First-principles data

formula, case, theory, remark, result
(101) face of alpha-cristobalite SiO2 carrying 4.9 hydroxyls per square nanometre as single silanols, "C atom (in a molecule with no bond to the surface; bonded to 2 H, O and C) of intact adsorbed EtOH, coverage 0.61 per nm²", r2SCAN ΔSCF on r2SCAN+rVV10 geometries, "its lab check passed, but had no case like this", C 1s core-electron binding energy (CEBE) from the adsorbate-free substrate's vacuum level on a scale anchored to one measured line 292.60 eV
underdense amorphous InGaZnO4 of density 4.75 g/cm³, "O atom (bonded to 3 In; 3.41 Å from the defect) at an O vacancy (charge +2; the missing O was bonded to 1 In, 1 Ga and 1 Zn; nearest metals Ga at 2.1 Å, In at 2.5 Å, Zn at 2.5 Å, In at 3.3 Å and Ga at 3.4 Å)", LAK on r2SCAN geometries, such values missed their lab check; a learned potential made the glass, nuclear quadrupole coupling constant C_Q of ¹⁷O -4.11 MHz